Simulation summary

With PET-MAD-S 1.6 (machine-learned potential), we obtain for rhombohedral In<sub>2</sub>Ga<sub>2</sub>BAs<sub>5</sub> [R3m, rhombohedral] a ΔE<sub>f</sub> of -0.16 eV per atom.
Calculations on a (110)-oriented tetragonal ordered PbS<sub>0.5</sub>Se<sub>0.5</sub> surface [P4/nmm, tetragonal] (12.3 Å film) with r2SCAN+SOC yield a specific surface energy of 0.15 J/m2.
With optB88-vdW, we obtain for tetragonal Ba<sub>2</sub>Pd<sub>3</sub>AgSb<sub>4</sub> [P-4m2, tetragonal] an electronic density of states near the Fermi level (within about 0.4 eV) of 0.455 states/eV per atom.
With rVV10, we obtain for a Cd<sub>Mn</sub> center in AlB2-type manganese diboride [P6/mmm, hexagonal] (1 in 8) (remark: doubtful: it includes the strain energy of another functional's geometry) a substitutional energy of 5.51 eV.
Calculations on O substituting for N in Fe3PtN [R-3m] (1 in 7) with PBEsol+DMFT yield a largest persistent d-electron local moment in the paramagnet of 2.258 μB and a maximum instantaneous local moment of a d shell of 2.636 μB.
With GGA-PBEsol, we obtain for a (100) film of YPd2Ga (about 7 Å thick, with In for the outermost Ga) a calculated electronic band gap of 0.00 eV.
Calculations on Bi substituting for Te (site 3 of 3) in In4Ga2Te3Se3 [P3m1] (1 in 9) with SOGGA yield a calculated highest occupied to lowest unoccupied eigenvalue gap of 0.000 eV.
With BLYP, we obtain for a Cl<sub>O</sub> center in cubic Zr<sub>3</sub>Al<sub>2</sub>O [P4<sub>1</sub>32, cubic] (1 in 4) an electronic density of states near the Fermi level (within about 0.4 eV) of 0.480 states/eV per atom.
With GGA-PBEsol, we obtain for a neutral V<sub>Ba</sub> center (8-fold site) in tetragonal BaBr<sub>2</sub>F<sub>8</sub> (barium tetrafluorobromate) [I-4, tetragonal] (44-atom cell) a net magnetic moment of the simulation cell (spin only) of 2 μB and a maximum local spin moment of 0.073 μB.
With HSE06, we obtain for a neutral V<sub>Rh</sub> center (site 2 of 3) in tetragonal Ca<sub>2</sub>Rh<sub>4</sub>InSb<sub>3</sub> [P-4m2, tetragonal] (30-atom cell) an electronic density of states near the Fermi level (within about 0.4 eV) of 0.456 states/eV per atom.
With r²SCAN, we obtain for an Al<sub>Sn</sub> center (next to 4 S and 2 Se) in monoclinic ordered PbSnS<sub>1.5</sub>Se<sub>0.5</sub> [Pm, monoclinic] (1 in 8) a calculated highest occupied to lowest unoccupied eigenvalue gap of 0.000 eV.
Calculations on a (100)-oriented orthorhombic CaMgCu surface [Pbcm, orthorhombic] (17.1 Å film) with r²SCAN yield a specific surface energy of 0.68 J/m2.
Calculations on orthorhombic Sn<sub>3</sub>O<sub>4</sub> (tritin tetroxide) [Pbam, orthorhombic] with r²SCAN yield a lattice parameter along the a axis of 7.691 Å, a unit-cell parameter b of 9.304 Å and a unit cell dimension c of 3.235 Å.
With r²SCAN, we obtain for a Zr<sub>Hf</sub> center in rhombohedral Hf<sub>2</sub>Ta<sub>2</sub>V<sub>3</sub>C<sub>7</sub> [R-3m, rhombohedral] (25% Zr) an electronic density of states near the Fermi level (within about 0.4 eV) of 0.423 states/eV per atom.
With GGA-PBEsol, we obtain for InGaAl4P6 [No. 1] a directionally averaged hole effective mass (harmonic mean) of 0.302 m_0, a polycrystalline shear modulus in the Voigt-Reuss-Hill approximation of 44.17 GPa, a VRH-averaged elastic modulus E of 112.5 GPa, a max. Γ phonon freq. (computed cell) of 444.8 cm⁻¹, a mixing enthalpy with respect to Cc InAl<sub>2</sub>P<sub>3</sub> and Cc GaAl<sub>2</sub>P<sub>3</sub> of 4.446 meV/atom and a Poisson's ratio (Hill) of 0.274.
With PBEsol+SOC, we obtain for a (001)-oriented orthorhombic UPO<sub>4</sub>Cl surface [Cmcm, orthorhombic] (7.0 Å film) (remark: doubtful: differences from other cells or methods may come from unequal k-meshes, smearings or other settings) a net magnetization of 0.23 Bohr magnetons per atom.
Calculations on a Bi<sub>Te</sub> center in monoclinic ZrTe<sub>2</sub> (zirconium ditelluride) [C2/m, monoclinic] (1 in 24) with N12 yield an electronic density of states near the Fermi level (within about 0.4 eV) of 0.375 states/eV per atom.
Calculations on a (11-20)-oriented hexagonal ScVB<sub>4</sub> surface [P6/mmm, hexagonal] (9.1 Å film) with HSE06 yield an electronic density of states near the Fermi level (within about 0.2 eV) of 0.198 states/eV per atom.
With SevenNet-l3i5 (machine-learned potential), we obtain for a neutral Cu vacancy in Ni3Cu [Cmmm] (32-atom cell, Ni-rich) a formation enthalpy of 1.28 eV.
With PET-OMat-S (machine-learned potential), we obtain for a (100)-oriented orthorhombic Mg<sub>3</sub>Y<sub>2</sub>Co<sub>2</sub> surface [Cmmm, orthorhombic] (3.7 Å film) a specific surface energy of 1.05 J/m2.
Calculations on a (110)-oriented tetragonal PtAg<sub>3</sub>Zn<sub>4</sub> surface [P4/mmm, tetragonal] (6.1 Å film) with HSE06 (remark: doubtful: it includes the strain energy of another functional's geometry) yield a specific surface energy of 1.08 J/m2.
With SevenNet-l3i5 (machine-learned potential), we obtain for tetragonal Sr<sub>3</sub>Ga<sub>2</sub>O<sub>6</sub> [I4/mmm, tetragonal] a polycrystalline shear modulus in the Voigt-Reuss-Hill approximation of 50.39 GPa, a VRH-averaged elastic modulus E of 131.1 GPa, an elastic stiffness coefficient c<sub>11</sub> of 154.2 GPa, an elastic stiffness coefficient c<sub>12</sub> of 118.2 GPa, an elastic stiffness coefficient c<sub>13</sub> of 60.88 GPa and an elastic stiffness coefficient c<sub>33</sub> of 196.9 GPa.
With GGA-PBEsol, we obtain for rock-salt thulium monosulfide a cell volume per atom of 20.3 Å^3/atom.
Calculations on a N<sub>O</sub> center in tetragonal FeVO<sub>4</sub> (iron vanadate) [I-4m2, tetragonal] (1 in 16) with HSE06 yield a calculated widest gap in the density of states around E<sub>F</sub> of 1.764 eV, a calculated highest occupied to lowest unoccupied eigenvalue gap of 1.764 eV, a net magnetic moment of the simulation cell (spin only) of 1 μB and a maximum local spin moment of 4.098 μB. In the lab, undoped FeVO4 (P-1) shows an optical gap of 2.1 eV.
Calculations on rhombohedral Ga<sub>2</sub>B<sub>5</sub>N<sub>6</sub>P [R3m, rhombohedral] with PET-OMAD-S (machine-learned potential) yield an elastic stiffness coefficient c<sub>44</sub> of 145.8 GPa, a Poisson's ratio (Hill) of 0.246 and a calculated Vickers hardness (empirical relation) of 22.86 GPa.
With r²SCAN, we obtain for a P<sub>Sn</sub> center in ilmenite-type cadmium metastannate (1 in 8) a substitutional energy of 0.59 eV.
With vdW-DF, we obtain for a neutral Li interstitial in Li3RhH4 [Cmcm] (48-atom cell, from the pure elements) (remark: doubtful: it includes the strain energy of another functional's geometry) a formation enthalpy of 0.16 eV.
With GGA-PBEsol, we obtain for an Ag<sub>Tl</sub> center in hexagonal Hf<sub>2</sub>TlC [P6<sub>3</sub>/mmc, hexagonal] (1 in 8) a substitutional energy of 1.00 eV.
Calculations on Ga5AlN3As3 [P31m] with PET-MAD-S 1.6 (machine-learned potential) yield a softest optical mode frequency at q = 0 (negative if unstable) of 94.11 cm⁻¹.
With HSE06, we obtain for a (10-10)-oriented trigonal NaRhS<sub>2</sub> surface [P-3m1, trigonal] (9.3 Å film) an avg. NN distance r<sub>NN</sub> of 2.433 Å, an extent of the slab's atomic coordinates along the surface normal of 7.936 Å and a minimum atomic pair distance r<sub>min</sub> of 2.247 Å.
Calculations on orthorhombic Y<sub>3</sub>AsS<sub>2</sub> [Immm, orthorhombic] with GGA-PBEsol yield an electronic density of states near the Fermi level (within about 0.2 eV) of 0.366 states/eV per atom, a polycrystalline shear modulus in the Voigt-Reuss-Hill approximation of 55.74 GPa, a VRH-averaged elastic modulus E of 139.9 GPa, a Poisson's ratio (Hill) of 0.255, a v<sub>L</sub> (polycrystal) of 5.694 km s⁻¹ and an isotropic aggregate V<sub>S</sub> of 3.267 km s⁻¹.
Calculations on a (100)-oriented tetragonal U<sub>2</sub>Fe<sub>2</sub>Sn surface [P4/mbm, tetragonal] (10.8 Å film) with HSE06 yield an electronic density of states near the Fermi level (within about 0.2 eV) of 0.713 states/eV per atom.